DFT results

Within scalar-relativistic ωB97M-V, the isolated neutral Ga–Tc diatomic system (energies in the center-of-mass system, collision at zero impact parameter, lowest state found) (remark: not checked against measurements) is found to have a minimum approach distance at an energy of 1 eV of 1.878 Å, a minimum approach distance at an energy of 3 eV of 1.771 Å, a minimum approach distance at an energy of 10 eV of 1.576 Å, a minimum approach distance at an energy of 30 eV of 1.351 Å, a minimum approach distance at an energy of 100 eV of 1.078 Å and a minimum approach distance at an energy of 300 eV of 0.837 Å. the isolated neutral Ne–Lu diatomic system (energies in the center-of-mass system, collision at zero impact parameter, lowest state found) was studied in scalar-relativistic Hartree-Fock (remark: not checked against measurements), where its minimum approach distance at an energy of 1 eV equals 2.153 Å, its minimum approach distance at an energy of 3 eV equals 1.796 Å, its minimum approach distance at an energy of 10 eV equals 1.493 Å, its minimum approach distance at an energy of 30 eV equals 1.231 Å, its minimum approach distance at an energy of 100 eV equals 0.938 Å and its minimum approach distance at an energy of 300 eV equals 0.711 Å.